At the PBEsol level, Ga$_2$NbTi (space group P4/mmm, tetragonal) (remark: without LO-TO splitting) shows a highest Γ-point phonon frequency of 299 cm^-1.

According to B3LYP+SOC, SnBaNa$_2$Cl$_6$ (space group R3, rhombohedral) (remark: without LO-TO splitting) has a highest Γ-point phonon frequency of 207 cm^-1.

According to MEAM (force field), Pt2Mo-type Ni$_2$V (space group Immm, orthorhombic) ((010)-plane biaxial strain: -1.6%) (remark: doubtful: it relaxed to a cell whose proportions differ from the given one's by over 8%; without LO-TO splitting) has a highest Γ-point phonon frequency of 441 cm^-1.

According to HSE06, NiCu$_2$ScB (space group P4/mmm, tetragonal) (remark: without LO-TO splitting) has a highest Γ-point phonon frequency of 626 cm^-1.

According to PBEsol, MoZr$_2$HfN$_4$ (space group P$\bar{6}$m2, hexagonal) (remark: without LO-TO splitting) has a highest Γ-point phonon frequency of 643 cm^-1.

At the PBEsol level, TlLiSSe (space group I2$_1$2$_1$2$_1$, orthorhombic) (remark: without LO-TO splitting) shows a highest Γ-point phonon frequency of 375 cm^-1.

At the LDA level, HgCaBr$_2$ (space group R$\bar{3}$m, rhombohedral) (remark: without LO-TO splitting) shows a highest Γ-point phonon frequency of 247 cm^-1.

At the PET-OMAD-S (machine-learned potential) level, Zr$_2$S (space group P6$_3$/mmc, hexagonal) (+1.5% strain along the [0001] axis, no transverse cell relaxation) (remark: without LO-TO splitting) shows a highest Γ-point phonon frequency of 312 cm^-1.

According to r2SCAN, potassium hexaiodotellurate (K$_2$TeI$_6$) (space group Fm$\bar{3}$m, cubic) (remark: without LO-TO splitting) has a highest Γ-point phonon frequency of 161 cm^-1.

At the r2SCAN level, Al2B3P5 (space group Imm2) (remark: without LO-TO splitting) shows a highest Γ-point phonon frequency of 728 cm^-1.

According to PET-MAD-S 1.6 (machine-learned potential), V2Pt3Ir3 (space group P-6m2) (remark: without LO-TO splitting) has a highest Γ-point phonon frequency of 241 cm^-1.

According to r2SCAN, Ru2Si (space group P-62m) (on the lattice of Co2Si) (remark: without LO-TO splitting) has a highest Γ-point phonon frequency of 653 cm^-1.

According to PBEsol, Pt$_2$TaAg (space group Pmm2, orthorhombic) (remark: without LO-TO splitting) has a highest Γ-point phonon frequency of 195 cm^-1.

At the PET-OMat-S (machine-learned potential) level, Al$_2$NiZn$_3$La$_2$ (space group P3m1, trigonal) (remark: without LO-TO splitting) shows a highest Γ-point phonon frequency of 278 cm^-1.

According to MACE-MPA-0 (machine-learned potential), Ti$_2$FeLiO$_6$ (space group R3, rhombohedral) (remark: not the ground state; without LO-TO splitting) has a highest Γ-point phonon frequency of 700 cm^-1.

At the HISS level, LaScO2 (space group R-3m) (at 12 GPa) (remark: without LO-TO splitting) shows a highest Γ-point phonon frequency of 693 cm^-1.

According to PBEsol, Ti$_2$PbBaO$_6$ (space group P4mm, tetragonal) (remark: without LO-TO splitting) has a highest Γ-point phonon frequency of 751 cm^-1.

According to SevenNet-l3i5 (machine-learned potential), LaTiPd2Zn (space group I-4m2) (remark: without LO-TO splitting) has a highest Γ-point phonon frequency of 192 cm^-1.

According to PBEsol, Ca4Cu4SbAs3 (space group I4mm) (at 20 GPa) (remark: without LO-TO splitting) has a highest Γ-point phonon frequency of 316 cm^-1.

According to PBEsol, Rb$_3$KCl$_4$F$_4$ (space group Amm2, orthorhombic) (remark: without LO-TO splitting) has a highest Γ-point phonon frequency of 427 cm^-1.

At the PBEsol level, Al2RuPd (space group Fm-3m) (remark: without LO-TO splitting) shows a highest Γ-point phonon frequency of 325 cm^-1.

According to r2SCAN, CsInBr2 (space group R-3m) (+2.25% biaxial strain in the (0001) plane) (remark: without LO-TO splitting) has a highest Γ-point phonon frequency of 83 cm^-1.

At the r2SCAN level, CdHgSe$_2$ (space group R3m, rhombohedral) (remark: without LO-TO splitting) shows a highest Γ-point phonon frequency of 186 cm^-1.

According to PET-OMAD-S (machine-learned potential), chalcopyrite copper indium telluride ([100] axis strained uniaxially by -2%) (remark: without LO-TO splitting) has a highest Γ-point phonon frequency of 184 cm^-1.